{"formula": "PdSr3", "sg": "P6322", "xc": "PBEsol", "formation energy per atom [eV/atom]": -0.3}
{"formula": "AlCu2Ca", "sg": "R-3m", "xc": "MACE-MPA-0 (machine-learned potential)", "formation energy per atom [eV/atom]": -0.3}
{"formula": "XeF2", "sg": "I4/mmm", "case": "+1.5% [001] uniaxial strain", "xc": "HSE06+BSE", "Eb^exc of the direct-exciton ground state [eV]": 3.512, "photon energy of the first optically allowed exciton resonance [eV]": 2.722}
{"formula": "MnTiTe4", "sg": "P-3m1", "case": "-1.5% (0001) biaxial strain", "xc": "rev-vdW-DF2", "mean atomic volume [Å^3/atom]": 25}
{"formula": "NiCo3Zr2", "sg": "R-3m", "case": "+0.75% (10-10) biaxial strain", "xc": "LDA", "density of states within about 0.2 eV of the Fermi energy [states/eV per atom]": 1.280}
{"formula": "Cd3GeS3Te", "sg": "Amm2", "xc": "r2SCAN", "mean atomic volume [Å^3/atom]": 26}
{"formula": "MgPb5Se3S3", "sg": "P4/mmm", "xc": "PBEsol", "single-crystal elastic constant C33 [GPa]": 128.1, "single-crystal elastic constant C44 [GPa]": 14.79, "νH": 0.279, "longitudinal wave speed cL in a polycrystal [km/s]": 3.541, "polycrystalline transverse sound velocity [km/s]": 1.961, "Debye temperature derived from elastic moduli [K]": 219.5}
{"formula": "MoNi5", "sg": "P-62m", "case": "at 5 GPa", "xc": "r2SCAN", "relative volume variation [%]": -1.943}